Computed values

Calculations on Co$_2$Au$_{10}$InSn$_3$ intermetallic (Cm, monoclinic) with HSE06 yield a DOS within ~0.4 eV of E$_F$ of 0.257 states/eV per atom, a spin polarisation near the Fermi level of -6.12 % and a maximum spin magnetic moment on a single atom of 1.981 Bohr magnetons.
Calculations on Fe incorporated on the Ni sublattice ($\mathrm{Fe_{Ni}}$) in nickel silicide (NiSi) (Pmmn, orthorhombic) (1 out of 16) with r2SCAN yield a DOS within ~0.4 eV of E$_F$ of 0.236 states/eV per atom.
With PBEsol, we obtain for Au$_4$CuSn$_3$ intermetallic (P$\bar{6}$m2, hexagonal) a DOS within ~0.4 eV of E$_F$ of 0.398 states/eV per atom.
Calculations on a neutral W-on-Mn antisite ($\mathrm{W_{Mn}}$) (site 1 of 4) in ordered W$_{0.75}$Mo$_{0.25}$Mn$_2$ (P3m1, trigonal) (supercell of 36 atoms) with r2SCAN+rVV10 yield a DOS within ~0.4 eV of E$_F$ of 1.187 states/eV per atom.